DFT results

With r2SCAN+D3(BJ), we obtain for Bi₄Te₃Se₃ [R3̄m] a calculated band gap of 0.60 eV.